Computed values

Cu$_2$Si$_2$Y (Fmmm) was studied in HSE12s, where its DOS near E$_F$ (about ±0.4 eV) equals 0.182 states/eV per atom, its G$_{Hill}$ equals 81.31 GPa, its isotropic Young's modulus in the Voigt–Reuss–Hill (VRH) scheme equals 197.2 GPa, its Voigt-Reuss-Hill Poisson ratio ν$_{VRH}$ equals 0.212, its longitudinal sound velocity v$_l$ (polycrystalline) equals 6.242 km/s and its polycrystalline transverse sound velocity equals 3.772 km/s.
Within r2SCAN, the point defect C$_\text{Si}$ (q = 0) (site 6 of 10) in C$_2$GeSi$_{13}$ (Cm) (32 atoms per supercell) is found to have a DOS near E$_F$ (about ±0.4 eV) of 0.085 states/eV per atom.
A neutral Cu-on-Au antisite (next to 2 Au and 10 Cu) in Au3Cu7 (P-1) (30-atom cell) was studied in HSE12, where its DOS near E$_F$ (about ±0.4 eV) equals 0.208 states/eV per atom.
NbSi$_6$Ta$_3$V$_6$ (Amm2) was studied in optB88-vdW, where its DOS near E$_F$ (about ±0.4 eV) equals 0.678 states/eV per atom.
Within PBEsol, PtAu2Zn (P4/mmm) is found to have a DOS near E$_F$ (about ±0.4 eV) of 0.189 states/eV per atom.
The point defect Se$_\text{Te}$ in InTeZr (P4/nmm) (1 out of 8) was studied in PBEsol, where its DOS near E$_F$ (about ±0.4 eV) equals 0.540 states/eV per atom.
The point defect Mn$_\text{Sn}$ in D019 SnTi$_3$ (x_Mn = 25%) was studied in HSE06 (remark: doubtful: the cells may be in different spin or electronic states, so their differences needn't come from the stated change), where its DOS near E$_F$ (about ±0.4 eV) equals 0.440 states/eV per atom.
Within r2SCAN, Fe$_5$Mn$_3$Nb$_8$ (Pm$\bar{3}$m) is found to have a DOS near E$_F$ (about ±0.4 eV) of 0.717 states/eV per atom, a spin polarisation near the Fermi level of 31.33 %, a maximum site-projected spin moment of 1.908 Bohr magnetons and a mixing energy relative to NbMn and NbFe in the Pm$\bar{3}$m structure of 14.80 meV/atom.
Within r2SCAN+SOC, the point defect W$_\text{i}$ (q = 0) in CHfW (P31m) (27 atoms per supercell) is found to have a DOS near E$_F$ (about ±0.4 eV) of 0.407 states/eV per atom.
The point defect Vac$_\text{Ge}$ (q = 0) in Ge$_2$PV$_6$ (P31m) (27 atoms per supercell) was studied in MS0, where its DOS near E$_F$ (about ±0.4 eV) equals 0.686 states/eV per atom.
Within PBEsol, the point defect V$_\text{Ba}$ (q = 0) (3-fold site) in Ba$_9$In$_4$ (P$\bar{1}$) (26 atoms per supercell) is found to have a DOS near E$_F$ (about ±0.4 eV) of 1.142 states/eV per atom.
Al$_5$NiRh$_6$ (Cmmm) was studied in HSE06, where its DOS near E$_F$ (about ±0.4 eV) equals 0.135 states/eV per atom, its spin polarisation near the Fermi level equals -10.06 % and its maximum site-projected spin moment equals 1.421 Bohr magnetons.
Within PBEsol, the point defect W$_\text{Ta}$ (site 1 of 2) in Nb$_4$Ta$_3$ (I4/mmm) (1 out of 15) is found to have a DOS near E$_F$ (about ±0.4 eV) of 1.335 states/eV per atom.
Pt$_2$Se$_{10}$Ta$_2$Ti (Cm) was studied in r2SCAN+D3(BJ), where its DOS near E$_F$ (about ±0.4 eV) equals 0.311 states/eV per atom.
Within HSE06, Ag$_2$GaSe$_4$Sn (I$\bar{4}$) is found to have a DOS near E$_F$ (about ±0.4 eV) of 0.299 states/eV per atom.
The point defect V$_\text{Ag}$ (q = 0) (next to 10 Ag and 2 Ir) in Ag$_8$Ir (I4/mmm) (27 atoms per supercell) was studied in BEEF-vdW, where its DOS near E$_F$ (about ±0.4 eV) equals 0.491 states/eV per atom.